Calculated properties

## Rb2LiYF6 (Fm-3m, No. 225)
hybrid DFT (HSE06) results
calculated smallest direct gap: 9.235 eV

## Ca4S3Se (P4/mmm, No. 123)
r2SCAN0 results
calculated smallest direct gap: 4.208 eV